Simulation summary

Formula & Space group & System & Functional & Remark & Result \\
\hline
orthorhombic BaMg₂S₃ & #71 & - & GAM & - & ⟨ε_∞⟩ 4.588; static refractive index n(0) averaged over directions 2.142 \\
(001) tetragonal Hf₂CoN₂ surface & #139 & slab thickness = 17.4 Å & rMS-RPBEl & doubtful: the cells may be in different spin or electronic states, so their differences needn't come from the stated change & electron work function 2.36 eV \\
monoclinic Mo₃WSe₆S₂ & #8 & - & HISS+SOC & doubtful: it includes the strain energy of another functional's geometry & mixing enthalpy with respect to Imm2 Mo₃WS₈ and Imm2 Mo₃WSe₈ 1.592 meV atom⁻¹ \\
anti-NiAs-type niobium nitride & - & As_N, substitution level 1/18 & HSE12s & - & mean density of states in a window of roughly ±0.4 eV centred on E_F 0.175 states/eV per atom \\
Mo2SSe2Te & Cm & sheet, 2 layers & rVV10 & doubtful & IP 5.32 eV \\
rhombohedral GaAl₅PAs₅ & #146 & - & LAK & - & calculated largest gap near E_F 2.208 eV; calculated gap between the highest occupied and lowest unoccupied levels 2.208 eV \\
monoclinic NaBiHf₂O₆ & #12 & Nb_Hf, substitution level 1/6 & GGA-PBEsol & - & calculated largest gap near E_F 2.846 eV; calculated gap between the highest occupied and lowest unoccupied levels 0.324 eV \\
hexagonal La₃MnGaSe₇ & #173 & P_Se (site 2 of 3), substitution level 1/28 & DFT-LDA & not the ground state; doubtful: it includes the strain energy of another functional's geometry & substitution energy 1.97 eV \\
orthorhombic AlB₄N₅ & #44 & V_Al[0], 50-atom host supercell & GGA-PBEsol & - & net magnetic moment of the simulation cell (spin only) 1 Bohr magnetons; max. atomic spin moment m_s 0.248 Bohr magnetons \\
MoGaO3 & C2/c & (110) surface, 13.4 Å film & r2SCAN+rVV10 & not the ground state & electron affinity χ 3.77 eV \\
cubic perovskite BaMoO3 & Pm-3m & Cd substituting for Mo, 1 in 8 & r2SCAN+rVV10 & - & mean density of states in a window of roughly ±0.4 eV centred on E_F 0.356 states/eV per atom \\
(110) tetragonal Mg₅Rh₄In surface & #123 & slab thickness = 6.6 Å & r²SCAN & - & mean NN distance 2.676 Å; film thickness t from the outermost nuclear positions 4.917 Å; shortest interatomic contact 2.587 Å \\
tetragonal ordered In₀.₆Al₀.₄As & #119 & Ge_In (site 2 of 2), substitution level 1/9 & GGA-PBEsol & doubtful: it relaxed to a cell whose proportions differ from the given one's by over 8% & substitution energy 1.03 eV \\
triclinic TeSeF & #2 & 2D sheet, layer count 1 & DFT-LDA & doubtful: it includes the strain energy of another functional's geometry & formation enthalpy -0.76 eV per atom \\
monoclinic In₄Ga₄Se₇Te & #6 & - & r2SCAN+D3(BJ) & - & calculated largest gap near E_F 0.898 eV; calculated gap between the highest occupied and lowest unoccupied levels 0.898 eV \\
cubic Ba₃Bi₄O₁₂ & #204 & - & r²SCAN & doubtful & mean density of states in a window of roughly ±0.4 eV centred on E_F 0.073 states/eV per atom \\
stannite-type CuMn₂InSe₄ & - & Fe_Mn, substitution level 1/8 & GGA-PBEsol & doubtful & calculated largest gap near E_F 0.537 eV \\
hexagonal Fr₃As & #194 & Oᵢ[0], relative to the pure elements, supercell of 24 atoms & r²SCAN & - & formation energy E_f -1.73 eV \\
tetragonal SmRuGe & #129 & - & GGA-PBEsol & - & mean density of states in a window of roughly ±0.2 eV centred on E_F 3.751 states/eV per atom; spin polarization near the Fermi level 91.91 %; max. atomic spin moment m_s 5.630 Bohr magnetons \\
(010) monoclinic GaAl₂P₂Sb surface & #8 & slab thickness = 8.0 Å & MACE-MPA-0 (machine-learned potential) & - & E_surf 0.61 J/m² \\
PtPd2In & P4/mmm & Au substituting for Pd, 12.5% Au & GGA-PBEsol & - & mean density of states in a window of roughly ±0.4 eV centred on E_F 0.683 states/eV per atom \\
Si4C & C2/m & neutral Si vacancy (site 3 of 4), 30-atom cell & GGA-PBEsol & - & mean density of states in a window of roughly ±0.4 eV centred on E_F 0.212 states/eV per atom \\
(110) cubic Ta₂MnFe surface & #225 & slab thickness = 4.3 Å & GGA-PBEsol & - & electron work function 4.50 eV \\
(110) tetragonal MnAuAg surface & #107 & slab thickness = 11.8 Å & r²SCAN & - & spin polarization near the Fermi level -22.27 %; max. atomic spin moment m_s 4.445 Bohr magnetons \\
tetragonal TiV₂MoO₁₀ & #75 & Vac_O[0] (next to 1 Mo), 28-atom host supercell & DD-PBE0 & doubtful: differences from other cells or methods may come from unequal k-meshes, smearings or other settings & max. atomic spin moment m_s 0.991 Bohr magnetons \\
orthorhombic Ni₄Cu₃Al & #25 & Hg_Al, substitution level 1/4 & HSE & - & substitution energy 2.28 eV \\
(001) tetragonal SrPd₄In₆ surface & #121 & slab thickness = 10.0 Å & HSE & - & electron work function 4.10 eV \\
tetragonal CrPt₆Sb & #123 & - & GGA-PBEsol & - & mean density of states in a window of roughly ±0.4 eV centred on E_F 0.946 states/eV per atom; spin polarization near the Fermi level 47.48 %; max. atomic spin moment m_s 2.955 Bohr magnetons \\
cubic Ba₂CaFeO₆ & #225 & - & BEEF-vdW & - & total magnetic moment per atom 0.40 μ_B/atom \\
monoclinic ordered Ge₁.₅Si₁.₅C₂ & #5 & Ga_Si (site 3 of 3), substitution level 1/15 & r²SCAN & - & lattice constant a 4.626 Å; unit-cell edge length b 24.05 Å; c lattice constant 3.281 Å; average of the 2 shortest interatomic distances from the doping site 2.013 Å; relative change in volume per atom 0.111 % \\
(100) tetragonal BaAu₂GaGe surface & #129 & slab thickness = 4.6 Å & DFT-LDA & - & electron work function 3.27 eV \\
CsCuCdSeS & C2/m & - & r²SCAN & - & bulk elastic modulus 21 GPa \\